AM05 gives TiZrSr$_{2}$O$_{6}$ (space group P4/mmm) (remark: doubtful) an electron effective mass m* of 0.66 mₑ.